First-principles data

Compound, Symmetry, System, Theory, Remark, Result
CdMnSe2, Pm, +1% biaxial strain in the (100) plane, LDA, doubtful, m_h* (harmonic average over directions) 0.375 m0
Ge4SSe3, "Cc, monoclinic", -, GLLB-SC, -, m_h* (harmonic average over directions) 0.791 m0
BVSi2, "R3m, rhombohedral", pressurized to 8 GPa, PBE, -, D(E) averaged from about 0.2 eV below to about 0.2 eV above E_F 0.446 states/eV per atom; mean carrier speed at the Fermi energy 4.670 10⁵ m/s
NaNbO3, R3c, -, MACE-MPA-0 (machine-learned potential), -, structural energy difference relative to the Pm-3m form -30.70 meV atom⁻¹